LiMg6GaO8 in P4/mmm, tetragonal by PET-OMat-S+D3(BJ) (machine-learned potential) -> volume 9.3 Å³ per atom
chalcopyrite LiInTe2 by PET-OMat-S+D3(BJ) (machine-learned potential) -> energy of formation -0.59 eV per atom
NiCu in Pmmn, +1.5% biaxial strain in the (001) plane, other dimensions held by PBE -> density of states within about 0.2 eV of the Fermi level 0.991 states/eV per atom, mean Fermi velocity 2.319 10⁵ m/s, spin polarisation near the Fermi level -48.34 %, largest spin moment on one atom 0.322 μB
NbMoSe4 in P-6m2, -3.6% biaxial strain in the (0001) plane by rev-vdW-DF2 -> volume 20.0 Å³ per atom
GaSe, sheet by PBE -> electron affinity 4.01 eV
Sr3ZrOsO7 in I4mm, tetragonal by SevenNet-0 (machine-learned potential) (remark: without LO-TO splitting) -> top optical phonon 676 cm⁻¹
Hf2Zr4CB5 in P3m1, trigonal by PET-OMat-S (machine-learned potential) -> volume 14.2 Å³ per atom
CsInCl4 in P42/nmc, tetragonal by PBE -> hole mass (harmonic mean over directions) 5.097 m_e
δ-AuSn in P63/mmc, hexagonal, +1% (10-10) biaxial strain by r²SCAN -> lattice constant c 5.656 Å, density 11.33 g/cm³, mean distance to the nearest neighbour 2.854 Å, shortest distance from Sn to its first shell of neighbours 2.879 Å, longest distance from Sn to its first shell of neighbours 2.882 Å, strain normal to the (10-10) plane -1.579 % [expt.: unstrained AuSn (NiAs type, P63/mmc): a = 4.314, c = 5.512 Å; unstrained AuSn (P63/mmc): density 11.833 g/cm³ (287.8 K, specific gravity of alloy at this composition)]
paraelectric LiTaO3, +4.5% (0001) biaxial strain, out-of-plane dimension fixed by PBEsol (remark: doubtful) -> mean electron mass 0.55 electron masses
ordered Si0.5Ge0.5 in Pmna, orthorhombic, -2% (001) biaxial strain by r²SCAN -> calculated band gap 0.43 eV [expt.: Si0.5Ge0.5 (alloy, amorphous): optical gap 1.45 eV (film, hydrogenated a-Si,Ge:H, about 50 at.% Ge, glow discharge, Tauc plot)]
Mg2CuTi in P4/mmm, at 16 GPa by PBEsol -> volume 14.4 Å³ per atom